When ZnAuCu₂Sc₄ [R-3m, #166] is calculated with r2SCAN meta-GGA, the elastic constant (C11) is 164 GPa, the elastic constant (C12) is 67.6 GPa, the elastic constant (C13) is 58.3 GPa, the elastic constant (C33) is 169 GPa, the elastic constant (C44) is 40.1 GPa and the elastic constant (C14) is -14.6 GPa.

When SnMnMg [P4/nmm, #129] is calculated with r2SCAN meta-GGA, the elastic constant (C11) is 108 GPa, the elastic constant (C12) is 22.1 GPa, the elastic constant (C13) is 30.2 GPa, the elastic constant (C33) is 108 GPa, the elastic constant (C44) is 23.5 GPa and the elastic constant (C66) is 26.2 GPa.

When In₆AgSr₂ [P-3m1, #164] is calculated with r2SCAN meta-GGA, the elastic constant (C11) is 64.1 GPa, the elastic constant (C12) is 31.9 GPa, the elastic constant (C13) is 36.1 GPa, the elastic constant (C33) is 63.7 GPa, the elastic constant (C44) is 19.2 GPa and the elastic constant (C14) is -0.7 GPa.

We ran r2SCAN meta-GGA on RhCo₃Zr₄ [Pm, #6] and found that its elastic constant (C44) is 67.6 GPa, its elastic constant (C55) is 45.8 GPa, its elastic constant (C66) is 56.4 GPa, its elastic constant (C15) is -1.1 GPa, its elastic constant (C25) is 1.4 GPa and its elastic constant (C35) is -4.8 GPa.

We ran r2SCAN+rVV10 on AgSb2F12 [P-1] and found that its elastic constant (C45) is -1.6 GPa, its elastic constant (C46) is -2.2 GPa and its elastic constant (C56) is -2.0 GPa.

We ran r2SCAN meta-GGA on PdAu2Zn6 [C2/m] and found that its elastic constant (C11) is 193 GPa, its elastic constant (C12) is 107 GPa, its elastic constant (C13) is 82.3 GPa, its elastic constant (C22) is 151 GPa, its elastic constant (C23) is 135 GPa and its elastic constant (C33) is 162 GPa.

When Mn₂Ge₂O₇ [C2/m, #12] is calculated with r2SCAN+U (remark: elastically unstable), the elastic constant (C11) is 282 GPa, the elastic constant (C12) is 108 GPa, the elastic constant (C13) is 123 GPa, the elastic constant (C22) is 154 GPa, the elastic constant (C23) is 93.3 GPa and the elastic constant (C33) is 209 GPa.

We ran r2SCAN meta-GGA on Au₆Mg₈Sc [R-3, #148] and found that its elastic constant (C15) is 1.6 GPa.

We ran r2SCAN meta-GGA on Zn₂AuMgBa [Imm2, #44] and found that its elastic constant (C11) is 60.5 GPa, its elastic constant (C12) is 42.0 GPa, its elastic constant (C13) is 39.8 GPa, its elastic constant (C22) is 58.5 GPa, its elastic constant (C23) is 43.1 GPa and its elastic constant (C33) is 60.7 GPa.

When Al₃YCaO₇ [P2₁, #4] is calculated with r2SCAN meta-GGA, the elastic constant (C44) is 82.6 GPa, the elastic constant (C55) is 46.6 GPa, the elastic constant (C66) is 30.6 GPa, the elastic constant (C15) is -5.3 GPa, the elastic constant (C25) is -1.4 GPa and the elastic constant (C35) is -4.3 GPa.

When C14 Laves phase Mg₂Yb is calculated with r2SCAN meta-GGA, the elastic constant (C11) is 67.4 GPa, the elastic constant (C12) is 19.9 GPa, the elastic constant (C13) is 14.7 GPa, the elastic constant (C33) is 74.5 GPa and the elastic constant (C44) is 20.3 GPa.

When Pt₃SmB [P4mm, #99] is calculated with r2SCAN meta-GGA, the elastic constant (C11) is 270 GPa, the elastic constant (C12) is 162 GPa, the elastic constant (C13) is 147 GPa, the elastic constant (C33) is 267 GPa, the elastic constant (C44) is 54.0 GPa and the elastic constant (C66) is 120 GPa.

We ran r2SCAN meta-GGA on Ga₂Ir₃W [P4/mmm, #123] and found that its elastic constant (C11) is 524 GPa, its elastic constant (C12) is 131 GPa, its elastic constant (C13) is 214 GPa, its elastic constant (C33) is 331 GPa, its elastic constant (C44) is 117 GPa and its elastic constant (C66) is 101 GPa.

When Mn₃P₂O₈ [P2₁/c, #14] is calculated with r2SCAN+U, the elastic constant (C46) is -9.1 GPa.

When Sr4Zn3Al [Pmm2] is calculated with r2SCAN meta-GGA, the elastic constant (C44) is 17.5 GPa, the elastic constant (C55) is 10.4 GPa and the elastic constant (C66) is 14.3 GPa.

We ran r2SCAN meta-GGA on Zr2Cu2GeSiAs2 [P-4m2] and found that its elastic constant (C11) is 251 GPa, its elastic constant (C12) is 74.9 GPa, its elastic constant (C13) is 84.3 GPa, its elastic constant (C33) is 185 GPa, its elastic constant (C44) is 78.3 GPa and its elastic constant (C66) is 99.8 GPa.